Simulation summary

MgNi2AsP (Fmm2); HSE12; calculated band gap: 0.00 eV
NbMo (#227); DFT (PBEsol); density of states within about 0.2 eV of the Fermi level: 0.633 states/eV per atom; mean Fermi velocity: 7.855 10⁵ m/s; shear modulus (Hill average): 87.42 GPa; Young's modulus (Hill average): 233.2 GPa; elastic constant C11: 406.4 GPa; elastic constant C12: 147.0 GPa
monoclinic InNbO4; GW (G0W0@r²SCAN); calculated band gap: 4.83 eV
Ba2ScZrO6 (#225); r2SCAN meta-GGA; elastic Debye temperature: 505.7 K